First-principles data

Crystal & Case & Method & Remark & Result \\
\hline
underdense amorphous InGaZnO4 of density 5.24 g/cm³ & O atom (bonded to 1 In and 2 Zn; 3.70 Å from the defect) at an O vacancy (charge 0; the missing O was bonded to 1 In and 3 Zn; nearest metals Zn at 1.8 Å, In at 1.9 Å, Zn at 2.3 Å and Zn at 2.7 Å) & LAK on r²SCAN geometries & such values missed their lab check; a learned potential made the glass; the sign means little, as η is near 1 & quadrupole coupling C_Q of ¹⁷O 4.04 MHz \\
SiI3OH/Mo5Si3(110) (Si-terminated) & - & detailed balance with unit sticking on optB88-vdW//rev-vdW-DF2 & the same calculation in rev-vdW-DF2 missed its lab check on binding energies & log10 of the desorption rate constant in s⁻¹ (200 °C) 7.4; log10 of the desorption rate constant in s⁻¹ (300 °C) 9.2; log10 of the desorption rate constant in s⁻¹ (400 °C) 10.5 \\
fluorinated wurtzite ZnO(10-10), with 11.9 F per nm² & reaction Zn(Me2amd)2* → Zn vacancy + Zn(Me2amd)2(g) (Me2amd = N,N'-dimethylacetamidinate) at a top Zn atom (originally bonded to 4 F and 1 O), 1.34 nm² cell & HSE06-D3(BJ)//r²SCAN+rVV10 & not checked against measurements; the surface is metastable, as it has a lower form & desorption energy of the etch product 3.36 eV \\
CH2CH_ad → C2H2_ad + H_ad on IrSi (011) (Si-terminated, axes b < a < c) & - & r²SCAN+rVV10//rev-vdW-DF2 & the same calculation in rev-vdW-DF2 missed its lab check & activation barrier from the adsorbed reactant 1.01 eV \\
InAs (indium(III) arsenide) & substitutional erbium on the indium site, charge q = 0, n_def = 1×10²⁰ cm⁻³ & r²SCAN + T-matrix and Boltzmann transport & this method missed its lab check; the host's gap nearly or wholly closes in this functional & lattice thermal conductivity at 300 K (free paths limited by boundaries to 20 nm) 2.80 W/(m K); lattice thermal conductivity at 300 K (free paths limited by boundaries to 100 nm) 5.34 W/(m K); lattice thermal conductivity at 300 K (free paths limited by boundaries to 1000 nm) 9.22 W/(m K) \\
clean TiN(100) & reaction [C4H9O3P]H* + HfCl4 → [C4H9O3P]HfCl3* + HCl at a full inhibitor layer of butylphosphonic acid (bound by BuPO3H2 → PC4H10O3* + ½ H2; 5.6 per nm²), A = 1.78 nm², P = 10 Pa & transition-state theory on r²SCAN+rVV10 & not checked against measurements; from a constrained structure, not a true saddle; its electronic state is in doubt; with estimated vibrations & Arrhenius activation energy of the reaction from the adsorbed state (250 °C) 4.93 eV; log10 of the prefactor of the reaction from the adsorbed state in s⁻¹ (250 °C) 11.6; log10 of the rate constant of the reaction from the adsorbed state in s⁻¹ (250 °C) -35.9 \\
AsH3 on a clean silicon (100) surface, p(2×2) reconstruction with asymmetric (buckled) dimers & coverage 0.85 × 10¹⁴ cm⁻², molecular state & r²SCAN+rVV10 & at best metastable, as a reacted form is lower in r2SCAN+rVV10 & shortest bond from adsorbate As to surface Si 2.42 Å; largest change in As-H bond length on adsorption -0.017 Å \\
monoclinic HfO2(010) sandwiched between TiN(001) electrodes & Ti atom (bonded to 5 N at 1.99 to 2.14 Å and 1 F at 2.16 Å; bonded to the added F; in the electrode's outer plane) at interstitial F (2.0 Å into the monoclinic HfO2(010) from the electrode's outer plane) in a stack & r²SCAN ΔSCF & atoms' shifts narrowly missed their lab check; one small model of the interface; the stack has a lower, rebuilt form; includes a wider rearrangement of the stack; atoms move off their sites & core-level Ti 2p3/2 binding energy (from the Fermi level, calibrated to one measured line) 455.11 eV; core-level Ti 2p binding-energy shift (relative to the mean line inside the electrode without the defect) 0.02 eV \\